- La6FeAs2 (space group P-62m): r²SCAN+rVV10 La 5d orbital occupancy per atom 2.3, La 5d-band center vs. EF (occupied states) -1.74 eV, La 4f orbital occupancy per atom 0.2, La 4f-band center vs. EF (occupied states) -1.35 eV, Fe 3d orbital occupancy per atom 6.6, Fe 3d-band center vs. EF (occupied states) -2.57 eV
- Cu2SnS3 (space group Cmc21): DFT-r2SCAN Cu 3d orbital occupancy per atom 9.7, Cu 3d-band center vs. EF (occupied states) -2.16 eV, Sn 5s orbital occupancy per atom 1.3, Sn 5s-band center vs. EF (occupied states) -9.13 eV, Sn 5p orbital occupancy per atom 1.9, S 3p orbital occupancy per atom 4.8
- Nb6WPt (space group No. 139): DFT-r2SCAN imaginary part of the interband dielectric function at 3 eV 17, imaginary part of the interband dielectric function at 5 eV 16
- Sr2Mg16Zn (space group No. 160): DFT-r2SCAN nearest-neighbour Mg–Zn distance 2.92 Å, shortest Mg–Mg bond length 2.98 Å, nearest-neighbour Sr–Zn distance 3.48 Å, nearest-neighbour Sr–Mg distance 3.68 Å
- C4H10N16O8 (space group No. 2): r²SCAN+rVV10 K0 23 GPa
- Y2OSe2 (space group Ibam): r²SCAN+SOC SOC-induced valence-band spin splitting 0.00 meV, valence-band spin-splitting constant 0.00 eV Å, conduction band spin-splitting energy 0.00 meV, spin-splitting parameter α of the conduction band 0.00 eV Å
- NiRhZn2 (space group No. 123): DFT-r2SCAN worst-axis resistivity scaling figure of merit ρ0 × λ 14.6 ×10⁻¹⁶ Ω m²
- La6AlSb2 (space group No. 189): r²SCAN+rVV10 density of states at the Fermi energy 0.51 per eV per atom
- skutterudite NdOs4Sb12: DFT-r2SCAN V/N 24.1 A^3/atom
- MnAgAu2 (space group No. 225): DFT-r2SCAN plasma frequency 6.16 eV, root-mean-square Fermi velocity 9.44 ×10⁵ m/s, ρ·λ 12.5 ×10⁻¹⁶ Ω m²
- Li2TlLaO4 (space group I-42m): DFT-r2SCAN me* 0.73 m_0
- Ca2Pd3AgGe4 (space group P-4m2): DFT-r2SCAN Ge 4p orbital occupancy per atom 3.1, Ge 4p-band center vs. EF (occupied states) -3.08 eV
- Na3Y2ScO6 (space group No. 12): DFT-r2SCAN nearest-neighbour Sc–O distance 2.16 Å, nearest-neighbour Y–O distance 2.27 Å, nearest-neighbour Na–O distance 2.42 Å
- SrOsO3 (space group No. 12): DFT-r2SCAN net spin moment 0.00 μ_B/atom
- TaNb2Sb (space group No. 40): DFT-r2SCAN V/N 18.4 A^3/atom
- TiCuIn2 (space group No. 123): DFT-r2SCAN net spin moment 0.00 μ_B/atom